substitutional S on Si site 2 (5 Ti and 3 Si neighbors) in the film of the amorphous Ti0.50Si0.50/Si contact (sample 1); r2SCAN (our DFT code, on VASP's structure, cells: 2); segregation energy ΔE_seg vs. bulk -1.75 eV; electron injection barrier shift 0.078 eV
B for Si in the film (site 1, with 4 Ti and 3 Si as neighbours) at a contact of amorphous Ti0.50(Si,Ge)0.50 on Si0.5Ge0.5, sample 4; HSE06 + SOC; segregation energy ΔE_seg vs. bulk -0.66 eV; electron injection barrier shift -0.027 eV
P for Si in plane 4 (site 1, with 4 Si as neighbours) at a contact of amorphous Ti0.33Si0.67 on Si, sample 3; r2SCAN (our DFT code, on VASP's structure); segregation energy ΔE_seg vs. bulk -0.43 eV; electron injection barrier shift -0.931 eV
interstitial B in the amorphous film of an a-Ti0.50Si0.50/Si contact (site 1, 2 Ti and 4 Si neighbors, wide sample 8); r2SCAN (VASP, relaxed); segregation energy ΔE_seg vs. bulk -0.46 eV; electron injection barrier shift 0.014 eV; extra volume due to the impurity atom 4.91 Å3
As for Ge in plane 4 (site 6, with 2 Ge and 2 Si as neighbours) at a contact of amorphous Ti0.50(Si,Ge)0.50 on Si0.5Ge0.5, wide sample 6; r2SCAN (our DFT code, on VASP's structure); segregation energy ΔE_seg vs. bulk -0.6 eV; electron injection barrier shift -0.430 eV
a-Ti0.50Si0.50/Si contact with Si-site In in the film (wide sample #6, site #10, neighbors 5 × Ti, 3 × Si); r2SCAN (our DFT code, unrelaxed, spin orbit: False); segregation energy ΔE_seg vs. bulk -0.35 eV; electron injection barrier shift 0.012 eV
phosphorus dopant replacing silicon at site 1 of plane 1, next to 1 Ti, 1 Ge and 2 Si atoms, at the interface between Si0.5Ge0.5 and amorphous Ti0.50(Si,Ge)0.50 (sample 3); r2SCAN (VASP, unrelaxed, k points: 2); segregation energy ΔE_seg vs. bulk -1.06 eV; electron injection barrier shift -0.170 eV
sample 1 of Si0.5Ge0.5 contacted by amorphous Ti0.62(Si,Ge)0.38 with the Si atom at site 1 of plane 4 (adjacent to 2 Ge and 2 Si) replaced by In; HSE06 + SOC; segregation energy ΔE_seg vs. bulk -0.16 eV; electron injection barrier shift 0.518 eV
substitutional S on Ge site 7 (4 Ti and 1 Ge neighbors) in the film of the amorphous Ti0.50Ge0.50/Ge contact (sample 2); r2SCAN (VASP, relaxed, k points: 4); segregation energy ΔE_seg vs. bulk -3.20 eV; electron injection barrier shift -0.011 eV; extra volume due to the impurity atom -1.07 Å3
Sb replacing Si in atomic plane 1 of the interface between amorphous Ti0.50Si0.50 and Si (site 2, coordinated to 1 Ti and 4 Si, wide sample 9); r2SCAN (VASP, unrelaxed, k points: 3, spin orbit: False); segregation energy ΔE_seg vs. bulk -0.65 eV; electron injection barrier shift -0.081 eV
substitutional phosphorus impurity at the amorphous-Co0.50Si0.50-on-Si contact (sample 1, atomic plane 1, Si site 3, first shell of 4 Co and 2 Si); HSE06 (our DFT code, unrelaxed, k points: 2); segregation energy ΔE_seg vs. bulk -0.8 eV; electron injection barrier shift -0.02 eV
Sn_Ge at the a-Ni0.50(Si,Ge)0.50/Si0.5Ge0.5 contact (plane 2, site 4, 2 Ge + 2 Si neighbours, sample 2); HSE06 + SOC; segregation energy ΔE_seg vs. bulk -0.05 eV; electron injection barrier shift -0.021 eV